Compound; Symmetry; Case; Functional; Remark; Surface energy per unit area [J m⁻²]; experiment
Co6Si2B(20-21) surface; #189; -; r²SCAN; -; 2.35; -
NiWB(101) surface; #62; treated as non-magnetic; r²SCAN; -; 3.44; -
Sc2AgNaSe4(0001) surface; #166; -; r²SCAN; -; 0.42; -
VNiSi; P-62m; (11-21) surface; r²SCAN; -; 2.34; -
SbB3O6; C2; (20-1) surface; r2SCAN+rVV10; may be polar; 1.05; -
Z-phase CrTaN; P4/nmm; (001) surface; r²SCAN; -; 1.14; -
BiIn2V9(10-11) surface; #165; -; r²SCAN; -; 1.74; -
TlAuS2; Cmcm; (010) surface; r²SCAN; -; 0.12; -
WV8Ge(101) surface; #88; -; r²SCAN; -; 2.66; -
BaCeO3; Pnma; (101) surface; r²SCAN; -; 0.83; -
Mn4CsAsTe3(110) surface; #38; -; r2SCAN+rVV10; -; 0.59; -
AlGaFe3(0001) surface; #166; -; r²SCAN; -; 1.57; -
IrCo3Zn2S8(100) surface; #212; treated as non-magnetic; r²SCAN; may be polar; 1.09; -
RbAgNO3F(11-22) surface; #187; -; r²SCAN; -; 0.28; -
IrRh4Zr(112) surface; #123; -; r²SCAN; -; 2.42; -
FeW(0001) surface; #194; -; r²SCAN; -; 2.88; -
Pd3Ni2(0001) surface; #164; -; r²SCAN; -; 1.40; -
KTiTe2; Cm; (10-1) surface; r2SCAN+rVV10; -; 0.37; -
BiCdLi(10-11) surface; #186; -; r2SCAN+D4; perhaps lowered by a distortion; 0.40; -
RhRu3(20-21) surface; #194; -; GGA-PBEsol; -; 2.98; -
Ni9CuO10(120) surface; #2; -; r2SCAN+U; -; 1.01; -
TcSrO3(011) surface; #62; -; r²SCAN; -; 1.73; -
Ni3Sc2Si(10-12) surface; #194; treated as non-magnetic; r²SCAN; -; 1.87; -
TiO2(010) surface; #62; -; r²SCAN; -; 0.55; TiO2 (rutile, P42/mnm): mean surface energy = 2.2 J/m² (anhydrous surface)